First-principles data

a-Ge15Te19Se66
functional: r²SCAN
remark: a learned potential made the glass
static dielectric constant ε0: 11.6

a-As9Sb31Se60
functional: r2SCAN with HSE06's shift
remark: a learned potential made the glass; this method failed a lab check: Tauc gap, between like materials
calculated Tauc gap: 1.44 eV

amorphous In50Mg30Zn20 oxide
functional: r2SCAN+rVV10
remark: a learned potential made the glass
mass density (ρ): 5.696 g/cc
Young's modulus (Y): 109 GPa
average cation CN: 4.95
average distance between bonded atoms: 2.087 Å
formation energy: -2.01 eV/atom

amorphous 75HfO2·17.5Lu2O3·7.5Y2O3
functional: r2SCAN+rVV10
remark: a learned potential made the glass
mass density (ρ): 9.055 g/cc
Young's modulus (Y): 145 GPa
average cation CN: 6.46
average distance between bonded atoms: 2.177 Å
formation energy: -3.78 eV/atom

a-As19S81
functional: HSE
remark: a learned potential made the glass
calculated bandgap without tail states: 2.91 eV

a-Si34Te29Se37
functional: r2SCAN with HSE06's shift
remark: a learned potential made the glass
refractive index at a wavelength of 1550 nm: 2.439

amorphous Zr69Ta31 oxide
functional: r²SCAN
remark: a learned potential made the glass
static dielectric constant ε0: 22.6

a-Zr0.54Si0.18Sr0.16Hf0.12O1.079N0.508
functional: r²SCAN
remark: a learned potential made the glass
static dielectric constant ε0: 20.4

a-Ge45Te16Se39
functional: r2SCAN with HSE06's shift
remark: a learned potential made the glass; this method failed a lab check: Tauc gap, between like materials
calculated Tauc gap: 0.854 eV

a-Ge11.5As24Se64.5
functional: a learned potential
mass density (ρ): 4.100 g/cc
total atom concentration: 31.95 atoms/nm³
average coordination number: 2.477

a-Ge5Sb19S76
functional: r2SCAN+rVV10
remark: a learned potential made the glass
mass density (ρ): 3.162 g/cc
Young's modulus (Y): 15.9 GPa
average distance between bonded atoms: 2.323 Å
formation energy: -0.0847 eV/atom

amorphous 81ZrO2·19Ta2O5
functional: r2SCAN with HSE06's shift
remark: a learned potential made the glass
calculated Tauc gap: 4.83 eV
refractive index at a wavelength of 633 nm: 2.188

amorphous 68.4HfO2·31.6Al2O3
functional: r2SCAN with HSE06's shift
remark: a learned potential made the glass
calculated Tauc gap: 5.87 eV
refractive index at a wavelength of 633 nm: 1.926

amorphous 28.9Ga2O3·51.9ZnO·19.3In2O3
functional: r²SCAN
remark: a learned potential made the glass
static dielectric constant ε0: 13.2

amorphous 78.8ZnO·21.2Al2O3
functional: r2SCAN with HSE06's shift
remark: a learned potential made the glass
refractive index at a wavelength of 633 nm: 1.826

glassy Si29.6Y5.1Al1.8O51.4N12.1
functional: r²SCAN
remark: a learned potential made the glass
static dielectric constant ε0: 6.94